{"formula": "hexagonal YPt2Zn3", "sg": "P6/mmm, hexagonal", "xc": "r2SCAN", "intraband plasma frequency [eV]": 6.25, "√⟨v_F²⟩ [×10⁵ m/s]": 7.57, "electrical resistivity times electron MFP [×10⁻¹⁶ Ω m²]": 10.3, "lowest plasma frequency ω_p [eV]": 5.14, "highest plasma frequency ω_p in any direction [eV]": 8.01, "electrical resistivity times electron mean free path (ρ·λ) for transport along the best axis [×10⁻¹⁶ Ω m²]": 6.92}
{"formula": "La6PdSb2", "sg": "P-62m", "xc": "r2SCAN+rVV10", "intraband plasma frequency [eV]": 1.67, "√⟨v_F²⟩ [×10⁵ m/s]": 2.18, "electrical resistivity times electron MFP [×10⁻¹⁶ Ω m²]": 41.6, "lowest plasma frequency ω_p [eV]": 1.48, "highest plasma frequency ω_p in any direction [eV]": 1.99, "electrical resistivity times electron mean free path (ρ·λ) for transport along the best axis [×10⁻¹⁶ Ω m²]": 31.1}
{"formula": "orthorhombic Mg2Zr3NiIr2Al", "sg": "Amm2, orthorhombic", "xc": "r2SCAN", "intraband plasma frequency [eV]": 3.33, "√⟨v_F²⟩ [×10⁵ m/s]": 3.38, "electrical resistivity times electron MFP [×10⁻¹⁶ Ω m²]": 16.7, "lowest plasma frequency ω_p [eV]": 2.23, "highest plasma frequency ω_p in any direction [eV]": 4.45, "electrical resistivity times electron mean free path (ρ·λ) for transport along the best axis [×10⁻¹⁶ Ω m²]": 10.6}
{"formula": "orthorhombic Y2AlGe2", "sg": "Immm, orthorhombic", "xc": "r2SCAN", "intraband plasma frequency [eV]": 4.22, "√⟨v_F²⟩ [×10⁵ m/s]": 5.43, "electrical resistivity times electron MFP [×10⁻¹⁶ Ω m²]": 16.3, "lowest plasma frequency ω_p [eV]": 3.23, "highest plasma frequency ω_p in any direction [eV]": 5.35, "electrical resistivity times electron mean free path (ρ·λ) for transport along the best axis [×10⁻¹⁶ Ω m²]": 11.2}
{"formula": "ZrTi3Sb2P2", "sg": "P3m1", "xc": "r2SCAN", "intraband plasma frequency [eV]": 2.17, "√⟨v_F²⟩ [×10⁵ m/s]": 3.22, "electrical resistivity times electron MFP [×10⁻¹⁶ Ω m²]": 36.5, "lowest plasma frequency ω_p [eV]": 1.90, "highest plasma frequency ω_p in any direction [eV]": 2.30, "electrical resistivity times electron mean free path (ρ·λ) for transport along the best axis [×10⁻¹⁶ Ω m²]": 32.0}
{"formula": "orthorhombic La5Pt6", "sg": "Cmmm, orthorhombic", "xc": "r2SCAN", "intraband plasma frequency [eV]": 3.66, "√⟨v_F²⟩ [×10⁵ m/s]": 4.42, "electrical resistivity times electron MFP [×10⁻¹⁶ Ω m²]": 17.8, "lowest plasma frequency ω_p [eV]": 3.28, "highest plasma frequency ω_p in any direction [eV]": 3.96, "electrical resistivity times electron mean free path (ρ·λ) for transport along the best axis [×10⁻¹⁶ Ω m²]": 16.1}
{"formula": "tetragonal Cu4Au5In", "sg": "P4/mmm, tetragonal", "xc": "r2SCAN", "intraband plasma frequency [eV]": 7.81, "√⟨v_F²⟩ [×10⁵ m/s]": 11.4, "electrical resistivity times electron MFP [×10⁻¹⁶ Ω m²]": 9.47, "lowest plasma frequency ω_p [eV]": 6.99, "highest plasma frequency ω_p in any direction [eV]": 8.18, "electrical resistivity times electron mean free path (ρ·λ) for transport along the best axis [×10⁻¹⁶ Ω m²]": 8.65}
{"formula": "LaAg12", "sg": "I4/mmm", "xc": "r2SCAN", "intraband plasma frequency [eV]": 4.25, "√⟨v_F²⟩ [×10⁵ m/s]": 6.48, "electrical resistivity times electron MFP [×10⁻¹⁶ Ω m²]": 18.8, "lowest plasma frequency ω_p [eV]": 3.48, "highest plasma frequency ω_p in any direction [eV]": 4.59, "electrical resistivity times electron mean free path (ρ·λ) for transport along the best axis [×10⁻¹⁶ Ω m²]": 16.5}
{"formula": "δ-Ni2Al3", "sg": "P-3m1", "xc": "r2SCAN", "intraband plasma frequency [eV]": 5.36, "√⟨v_F²⟩ [×10⁵ m/s]": 7.95, "electrical resistivity times electron MFP [×10⁻¹⁶ Ω m²]": 14.3, "lowest plasma frequency ω_p [eV]": 4.46, "highest plasma frequency ω_p in any direction [eV]": 5.75, "electrical resistivity times electron mean free path (ρ·λ) for transport along the best axis [×10⁻¹⁶ Ω m²]": 12.4}
{"formula": "orthorhombic La5RhAu2N", "sg": "Cmc21, orthorhombic", "xc": "r2SCAN", "intraband plasma frequency [eV]": 1.62, "√⟨v_F²⟩ [×10⁵ m/s]": 2.17, "electrical resistivity times electron MFP [×10⁻¹⁶ Ω m²]": 45.7, "lowest plasma frequency ω_p [eV]": 1.24, "highest plasma frequency ω_p in any direction [eV]": 1.82, "electrical resistivity times electron mean free path (ρ·λ) for transport along the best axis [×10⁻¹⁶ Ω m²]": 36.5}
{"formula": "Mg4AlB10", "sg": "P6/mmm", "xc": "r2SCAN", "intraband plasma frequency [eV]": 6.55, "√⟨v_F²⟩ [×10⁵ m/s]": 9.32, "electrical resistivity times electron MFP [×10⁻¹⁶ Ω m²]": 11.4, "lowest plasma frequency ω_p [eV]": 5.61, "highest plasma frequency ω_p in any direction [eV]": 6.98, "electrical resistivity times electron mean free path (ρ·λ) for transport along the best axis [×10⁻¹⁶ Ω m²]": 10.0}
{"formula": "orthorhombic AuSnSb2", "sg": "Cmmm, orthorhombic", "xc": "r2SCAN+rVV10", "intraband plasma frequency [eV]": 8.10, "√⟨v_F²⟩ [×10⁵ m/s]": 12.0, "electrical resistivity times electron MFP [×10⁻¹⁶ Ω m²]": 9.53, "lowest plasma frequency ω_p [eV]": 7.81, "highest plasma frequency ω_p in any direction [eV]": 8.56, "electrical resistivity times electron mean free path (ρ·λ) for transport along the best axis [×10⁻¹⁶ Ω m²]": 8.60}
{"formula": "monoclinic MnNbS4", "sg": "P2/m, monoclinic", "xc": "r2SCAN+rVV10", "intraband plasma frequency [eV]": 2.66, "√⟨v_F²⟩ [×10⁵ m/s]": 3.96, "electrical resistivity times electron MFP [×10⁻¹⁶ Ω m²]": 29.4, "lowest plasma frequency ω_p [eV]": 1.19, "highest plasma frequency ω_p in any direction [eV]": 3.37, "electrical resistivity times electron mean free path (ρ·λ) for transport along the best axis [×10⁻¹⁶ Ω m²]": 19.2}
{"formula": "tetragonal TiTa2Sb", "sg": "P42/mmc, tetragonal", "xc": "r2SCAN", "intraband plasma frequency [eV]": 2.96, "√⟨v_F²⟩ [×10⁵ m/s]": 2.41, "electrical resistivity times electron MFP [×10⁻¹⁶ Ω m²]": 15.3, "lowest plasma frequency ω_p [eV]": 2.88, "highest plasma frequency ω_p in any direction [eV]": 3.11, "electrical resistivity times electron mean free path (ρ·λ) for transport along the best axis [×10⁻¹⁶ Ω m²]": 14.7}
{"formula": "orthorhombic CaMgAuGa", "sg": "Cmc21, orthorhombic", "xc": "r2SCAN", "intraband plasma frequency [eV]": 4.37, "√⟨v_F²⟩ [×10⁵ m/s]": 6.44, "electrical resistivity times electron MFP [×10⁻¹⁶ Ω m²]": 17.5, "lowest plasma frequency ω_p [eV]": 3.59, "highest plasma frequency ω_p in any direction [eV]": 5.01, "electrical resistivity times electron mean free path (ρ·λ) for transport along the best axis [×10⁻¹⁶ Ω m²]": 13.8}
{"formula": "orthorhombic Pd3Ag2Sn", "sg": "Cmmm, orthorhombic", "xc": "r2SCAN", "intraband plasma frequency [eV]": 5.62, "√⟨v_F²⟩ [×10⁵ m/s]": 9.02, "electrical resistivity times electron MFP [×10⁻¹⁶ Ω m²]": 14.6, "lowest plasma frequency ω_p [eV]": 4.45, "highest plasma frequency ω_p in any direction [eV]": 7.03, "electrical resistivity times electron mean free path (ρ·λ) for transport along the best axis [×10⁻¹⁶ Ω m²]": 9.72}